Simulation summary

formula & case & theory & remark & result \\
\hline
elementary step SiH₃F* → SiH₃* + F* at the Ni/Si-terminated (111) surface of NiSi & - & harmonic transition-state theory on rev-vdW-DF2 & this method missed its lab check on barriers & log10(k1/s⁻¹), forward step, T = 200 °C 4.5; log10(k1/s⁻¹), forward step, T = 300 °C 5.7; log10(k1/s⁻¹), forward step, T = 400 °C 6.7; log10 of the reverse rate constant in s⁻¹ at 300 °C, per site at unit coverages -4.4; log10 γ at 300 °C, γ = reaction probability per gas-surface collision -6.7 \\
3C-carborundum & Sc(C) & DD-RSH-CAM & - & Sc–C nearest-neighbour bond length for charge +1 2.13 Å; Sc off-site displacement, q = +1 1.35 Å \\
the gas-phase reaction WCl4 + NH3 → WCl3(NH2) + HCl & - & transition-state theory on PBE0-D3(BJ) & not checked against measurements; the saddle lies below the separated products; the barrier from the reactants' complex may be much higher & log10(k′/s⁻¹), with k′ the pseudo-first-order rate constant at 100 Pa co-reactant and 200 °C -1.5; log10(k′/s⁻¹), with k′ the pseudo-first-order rate constant at 100 Pa co-reactant and 300 °C -0.6; log10(k′/s⁻¹), with k′ the pseudo-first-order rate constant at 100 Pa co-reactant and 400 °C 0.1 \\
Si(100)-2×1:H, with a single H on every dimer atom & reaction HfCpCl3 → Hf(C5H5)Cl2* + Cl* (opening one of the surface's Si-Si bonds; HfCpCl3 = trichloro(cyclopentadienyl)hafnium), 1.18 nm² cell, gas at 10 Pa & transition-state theory on r2SCAN+rVV10 & this method missed its lab check on sticking probabilities; with estimated vibrations & log10 of the prefactor of the reaction from the adsorbed state in s⁻¹ at 250 °C 11.9; lg(k/s⁻¹) for the reaction starting from the adsorbed state, 250 °C -5.2 \\
unsaturated bond on a Ge atom bonded to three O atoms, close to the interface of GeO₂ on Ge(001) & 3.7 Å into the amorphous GeO2 from interface 2, total charge 0, reaction: Ge-H + H2O → Ge-OH + H2 & RPBE + transition-state theory with a kT/h prefactor & one path at one site in one model; the products have a lower arrangement; not checked against measurements & log10 of the reverse-reaction rate per second with zero-point vibrational energy correction, 125 °C -8.3; log10 of the reverse-reaction rate per second with zero-point vibrational energy correction, 400 °C 0.6 \\
water-induced Si–O bond rupture in a low-κ organosilicate modeled as a Si(CH₃)₂(OH)-OSi(OH)₃ cluster in aqueous solution & 3 further explicit waters, in pure water, a second alternative to the lowest path found, associative path & PBE0-D3(BJ)/SMD//B3LYP-D4 & this method missed its lab check & ΔG‡ at 25 °C (maximum rise in G from the reactants or any prior minimum) 140.1 kJ/mol \\
clean Si(001)-2×1 & reaction In (second layer) + Si (top layer) → In (top layer) + Si (second layer) (direct exchange between the top two layers; the two bonded atoms swap places directly, with no adatom or vacancy to help), 2.36 nm² cell & rev-vdW-DF2//r2SCAN+rVV10 & not checked against measurements; the surface rearranged as it relaxed & activation energy 0.79 eV; reverse barrier 1.44 eV \\
gaseous CaMe2 & name: dimethylcalcium & ωB97M-V//ωB97X-D3(BJ) & - & Ca 4s character of the excess-electron orbital in the relaxed anion 54 %; C 2p character of the excess-electron orbital in the relaxed anion 6 %; proportion of the added electron's orbital lying outside the occupied shells of the free atoms at the optimized anion geometry 36 %; rms radius of the added electron's orbital at the anion equilibrium geometry 3.5 Å \\
single Hf dopant replacing a host atom 2.4 Å under the Al(111) surface & - & BEEF-vdW on rescaled rev-vdW-DF2 geometries & the same calculation in rev-vdW-DF2 missed its lab check on pure metals & substitutional formation energy E_form (Hf supplied by solid hafnium, Al removed to solid aluminum) -0.87 eV; segregation energy relative to the equivalent site 4.7 Å below the surface (negative if this site is favored) 0.21 eV \\
CNH₂ adsorbed on the Al/Ni-terminated NiAl(110) surface & - & rev-vdW-DF2 & - & total net Bader charge summed over the adsorbate atoms -0.78 e; work function change upon adsorption at one adsorbate per 0.94 nm² -0.78 eV; highest adsorbate normal-mode frequency (harmonic approximation) 3496 1/cm \\
surface reaction H₂O(ads) + Cl(ads) → HCl(ads) + OH(ads) on Si-terminated C49 TiSi₂(021) (a < c < b setting) & - & harmonic transition-state theory on RPBE//rev-vdW-DF2 & - & log10 of the site-normalized forward rate constant in s⁻¹ at unit coverages, 200 °C 4.4; log10 of the site-normalized forward rate constant in s⁻¹ at unit coverages, 300 °C 5.7; log10 of the site-normalized forward rate constant in s⁻¹ at unit coverages, 400 °C 6.6; log10 of the reverse rate constant in s⁻¹ at 300 °C, per site at unit coverages 5.6 \\
In–N hydrolysis (cluster: InCl₂(H₂O)-NH₂, model for: InN, reagent and solvent: water) & 3 further explicit waters, in pure water, hydrolysis & PBE0-D3(BJ)/SMD//B3LYP-D4 & this method missed its lab check; the change with temperature is unreliable; the metal has fewer neighbors than in many solids, so may react far more easily than its film; the metal may hold too few waters; ωB97M-V's barriers on metals are below measured ones & lg(k/s⁻¹) per bond from Eyring theory in pure H2O at 80 °C 4.2; lg(k/s⁻¹) per bond from Eyring theory in pure H2O at 160 °C 4.2 \\
interstitial C near the interface of SiO₂ with the ±c faces of 4H-SiC & 4.2 Å into the 4H-SiC from interface 1, the Si face, (0001), of 4H-SiC against SiO2, bonded to 1 C + 2 Si at charge +2, bonded to 1 C + 3 Si at charge -2, Fermi level at the VBM of 4H-SiC, against graphite & HSE06 & one site in one model; a lower state of another sort isn't counted; not checked against measurements & formation energy (q = +1) 4.49 eV; formation energy (q = 0) 6.01 eV \\
α-cristobalite SiO₂(101) with 4.9 Q3 silanols (single Si-OH) per nm² & reaction Mg-O-H* + Hf(NMe2)4 → Mg-O-Hf(NMe2)3* + HNMe2 (next cycle's ligand exchange; following O-H* + MgCp2 → O-Mg(C5H5)* + CpH and then O-Mg(C5H5)* + H2O → O-Mg(OH)* + CpH; the grafted Mg is bonded to two O and one OH of the surface), 1.63 nm² cell & transition-state theory on ωB97M-V//r2SCAN+rVV10 & r2SCAN+rVV10 missed its lab check on barriers; a barrierless path may exist; a lower path may exist; other bonds change too; the products lie above the transition state; the reference surface relaxed to a lower form & log k (base 10, s⁻¹) referenced to the adsorbed state, T = 100 °C 2.9; log k (base 10, s⁻¹) referenced to the adsorbed state, T = 200 °C 4.9; log k (base 10, s⁻¹) referenced to the adsorbed state, T = 300 °C 6.2; log k (base 10, s⁻¹) referenced to the adsorbed state, T = 400 °C 7.2 \\
an O vacancy with added S near the interface of amorphous HfO2 on amorphous In2O3 & 0.6 Å into the amorphous In2O3 from interface 1 & HISS & one site in one model; a lower structure may be missing; the passivant doesn't stay bonded at the defect; not checked against measurements & sulfur binding energy (positive when bound, relative to the free atom) for EF at the top of the valence band of amorphous In₂O₃ 6.87 eV; E_bind of S (isolated-atom reference, positive = stable against loss of the atom), EF at mid-gap of amorphous In₂O₃ 3.91 eV \\
HfO₂ (polar orthorhombic Pca2₁) doped with Sc on 6.25% of the cation sublattice and charge-balanced by vacancies on 1.56% of O sites & (111) film at 0% biaxial strain, one quasi-random Hf30Sc2O63 cell & r2SCAN+rVV10 & - & crystal volume per cation-sublattice site 33.14 Å^3; average anion off-centering along the polar direction, relative to the fluorite sites 0.273 Å; mean in-plane stress (tensile positive) 0.1 GPa \\